Calculated properties

## botallackite (Cu2O3H3Cl)
r2SCAN+rVV10 results
elastic modulus c44: 31.6 GPa
elastic modulus c55: 15.8 GPa
elastic modulus c66: 20.3 GPa
elastic modulus c15: -3.1 GPa
elastic modulus c25: -0.8 GPa
elastic modulus c35: -2.1 GPa

## C16H30CrO4P2 (space group P-1)
r2SCAN+rVV10 results
elastic modulus c44: 7.9 GPa
elastic modulus c55: 9.4 GPa
elastic modulus c66: 5.7 GPa
elastic modulus c14: -0.1 GPa
elastic modulus c15: 0.0 GPa
elastic modulus c16: 0.9 GPa

## AuPt2Ba3 (space group Cmmm)
DFT-r2SCAN results
elastic modulus c44: 15.7 GPa
elastic modulus c55: 14.8 GPa
elastic modulus c66: 22.1 GPa

## D019 SnMg3
DFT-r2SCAN results
elastic modulus c11: 75.0 GPa
elastic modulus c12: 38.1 GPa
elastic modulus c13: 31.2 GPa
elastic modulus c33: 73.8 GPa
elastic modulus c44: 9.6 GPa

## perovskite RhLaO3
DFT-r2SCAN results
elastic modulus c44: 47.4 GPa
elastic modulus c55: 111 GPa
elastic modulus c66: 68.5 GPa

## Zn3PtMg (space group P21/m)
DFT-r2SCAN results
elastic modulus c11: 165 GPa
elastic modulus c12: 59.0 GPa
elastic modulus c13: 76.8 GPa
elastic modulus c22: 161 GPa
elastic modulus c23: 46.4 GPa
elastic modulus c33: 129 GPa

## 2H-GaP
DFT-r2SCAN results
elastic modulus c11: 171 GPa
elastic modulus c12: 53.7 GPa
elastic modulus c13: 34.4 GPa
elastic modulus c33: 200 GPa
elastic modulus c44: 46.8 GPa

## α-MgCl2 (space group R-3m)
r2SCAN+rVV10 results
elastic modulus c11: 77.2 GPa
elastic modulus c12: 19.3 GPa
elastic modulus c13: 7.9 GPa
elastic modulus c33: 25.2 GPa
elastic modulus c44: 5.9 GPa
elastic modulus c14: -1.7 GPa

## Hf2NbTe2 (space group I4/mmm)
r2SCAN+rVV10 results
elastic modulus c11: 177 GPa
elastic modulus c12: 85.1 GPa
elastic modulus c13: 15.6 GPa
elastic modulus c33: 56.5 GPa
elastic modulus c44: 21.6 GPa
elastic modulus c66: 82.8 GPa

## delafossite-type NbCuN2
DFT-r2SCAN results
elastic modulus c11: 368 GPa
elastic modulus c12: 94.6 GPa
elastic modulus c13: 125 GPa
elastic modulus c33: 502 GPa
elastic modulus c44: 14.6 GPa
elastic modulus c14: -0.1 GPa

## MgAs2S4 (space group C2/m)
r2SCAN+rVV10 results
elastic modulus c11: 39.9 GPa
elastic modulus c12: 22.1 GPa
elastic modulus c13: 12.9 GPa
elastic modulus c22: 117 GPa
elastic modulus c23: 15.4 GPa
elastic modulus c33: 28.4 GPa

## Au5Sr4Ge3 (space group Cm)
DFT-r2SCAN results
elastic modulus c44: 30.1 GPa
elastic modulus c55: 23.5 GPa
elastic modulus c66: 29.2 GPa
elastic modulus c15: -15.1 GPa
elastic modulus c25: -14.5 GPa
elastic modulus c35: -20.9 GPa

## CrFeSr2O6 (space group P1)
r2SCAN+U results
elastic modulus c11: 279 GPa
elastic modulus c12: 91.7 GPa
elastic modulus c13: 111 GPa
elastic modulus c22: 290 GPa
elastic modulus c23: 107 GPa
elastic modulus c33: 178 GPa

## PdNi3O6 (space group R3)
r2SCAN+U results
elastic modulus c15: 9.3 GPa

## In4Pt3Ba (space group P4/mmm)
DFT-r2SCAN results
elastic modulus c11: 125 GPa
elastic modulus c12: 59.6 GPa
elastic modulus c13: 79.1 GPa
elastic modulus c33: 133 GPa
elastic modulus c44: 27.3 GPa
elastic modulus c66: 19.4 GPa

## Sn2ScAgTe4 (space group P2/m)
r2SCAN+rVV10 results
elastic modulus c46: 11.9 GPa

## CuCo4Ta (space group F-43m)
DFT-r2SCAN results
elastic modulus c11: 262 GPa
elastic modulus c12: 172 GPa
elastic modulus c44: 76.2 GPa

## ZnPtHfSc (space group F-43m)
DFT-r2SCAN results
elastic modulus c11: 173 GPa
elastic modulus c12: 117 GPa
elastic modulus c44: 55.1 GPa

## ZrV2O7 (space group Pa-3)
DFT-r2SCAN results
elastic modulus c11: 134 GPa
elastic modulus c12: 47.9 GPa
elastic modulus c44: 26.2 GPa

## La2ZnIrO6 (space group P21/c)
DFT-r2SCAN results
elastic modulus c46: 2.5 GPa

## Sc2Te3 (space group C2/c)
r2SCAN+rVV10 results
elastic modulus c44: 38.8 GPa
elastic modulus c55: 34.4 GPa
elastic modulus c66: 26.9 GPa
elastic modulus c15: -6.4 GPa
elastic modulus c25: 9.8 GPa
elastic modulus c35: -0.2 GPa

## In2CuSeS3 (space group P1)
DFT-r2SCAN results
elastic modulus c44: 18.9 GPa
elastic modulus c55: 20.2 GPa
elastic modulus c66: 21.6 GPa
elastic modulus c14: 0.3 GPa
elastic modulus c15: 0.6 GPa
elastic modulus c16: 2.7 GPa

## RbAuTe2 (space group P4/mbm)
r2SCAN+rVV10 results
elastic modulus c11: 26.4 GPa
elastic modulus c12: 13.8 GPa
elastic modulus c13: 14.2 GPa
elastic modulus c33: 82.3 GPa
elastic modulus c44: 11.0 GPa
elastic modulus c66: 10.0 GPa

## AuAsS (space group Pca21)
r2SCAN+rVV10 results
elastic modulus c44: 44.1 GPa
elastic modulus c55: 8.4 GPa
elastic modulus c66: 5.1 GPa

## Pd9TiSc2 (space group P4/mmm)
DFT-r2SCAN results
elastic modulus c11: 230 GPa
elastic modulus c12: 146 GPa
elastic modulus c13: 137 GPa
elastic modulus c33: 234 GPa
elastic modulus c44: 98.1 GPa
elastic modulus c66: 100 GPa

## Cu2CoMn3(PO4)6 (space group P1)
r2SCAN+U results
elastic modulus c44: 63.5 GPa
elastic modulus c55: 55.3 GPa
elastic modulus c66: 51.3 GPa
elastic modulus c14: 2.0 GPa
elastic modulus c15: 15.0 GPa
elastic modulus c16: -5.4 GPa

## Hg2AsCl2 (space group C2/m)
r2SCAN+rVV10 results
elastic modulus c11: 98.3 GPa
elastic modulus c12: 32.7 GPa
elastic modulus c13: 33.4 GPa
elastic modulus c22: 60.9 GPa
elastic modulus c23: 43.4 GPa
elastic modulus c33: 56.4 GPa

## K3Gd(C2O4)3·3H2O (space group P-1)
r2SCAN+rVV10 results
elastic modulus c24: 1.8 GPa
elastic modulus c25: 5.7 GPa
elastic modulus c26: 5.0 GPa
elastic modulus c34: 3.9 GPa
elastic modulus c35: 7.0 GPa
elastic modulus c36: 2.6 GPa

## Sr2PdAg (space group P21/m)
DFT-r2SCAN results
elastic modulus c11: 54.0 GPa
elastic modulus c12: 29.8 GPa
elastic modulus c13: 21.0 GPa
elastic modulus c22: 58.8 GPa
elastic modulus c23: 30.2 GPa
elastic modulus c33: 53.9 GPa

## Li3BO3 (space group P21/c)
DFT-r2SCAN results
elastic modulus c44: 68.9 GPa
elastic modulus c55: 44.1 GPa
elastic modulus c66: 27.4 GPa
elastic modulus c15: 3.9 GPa
elastic modulus c25: -1.1 GPa
elastic modulus c35: 23.9 GPa

## Ti2Hf2N3 (space group C2/m)
DFT-r2SCAN results
elastic modulus c44: 147 GPa
elastic modulus c55: 119 GPa
elastic modulus c66: 173 GPa
elastic modulus c15: 28.7 GPa
elastic modulus c25: -13.7 GPa
elastic modulus c35: -7.2 GPa

## Ga2Ta4N (space group Pbam)
DFT-r2SCAN results
elastic modulus c11: 329 GPa
elastic modulus c12: 156 GPa
elastic modulus c13: 158 GPa
elastic modulus c22: 350 GPa
elastic modulus c23: 142 GPa
elastic modulus c33: 321 GPa